Calculated properties

Task: estimate the r2SCAN+rVV10 result for monoclinic cerium silver bromide (Ce2AgBr8) (space group C2/m, No. 12).
Answer: mean atoms-in-molecules (AIM) basin volume for Ag 20.1 Å3, mean atoms-in-molecules (AIM) basin volume for Ce 19.8 Å3 and mean atoms-in-molecules (AIM) basin volume for Br 33.4 Å3